First-principles data

Si: silicon with 3 C and 2 N added, structure 366e1a / PBEsol / energy from the start -4.10 eV